Computed values

Compound; System; Method; Remark; Mean Zn Born charge Z* parallel to a [e]; Mean Zn BEC along b [e]; Mean Born effective charge Z*_cc of Zn [e]; Mean Ti Born charge Z* parallel to a [e]; Mean Ti BEC along b [e]; Mean Born effective charge Z*_cc of Ti [e]
anatase cell of 12 TiO2 units with 2 Zn and 4 Sb occupying Ti positions; lowest arrangement found, stress-free, space group Cc, the ideal anatase cell's axes a ≤ b; PBEsol on r²SCAN+rVV10 geometries; not checked against measurements; 2.74; 2.74; 2.54; 5.20; 5.54; 5.12